Computed values

* 3C-silicon carbide [#216], magnesium atom occupying a silicon lattice site (Mg_Si), net spin 3 μB at charge +1 and 2 μB at charge 0: HISS + one-dimensional multiphonon theory with HSE06 coupling (remark: the carrier changes its orbital on the way; such values missed their lab check badly, and real capture can be far faster) direct multiphonon capture cross-section at 300 K (hole capture at charge 0) 3.8e-15 cm²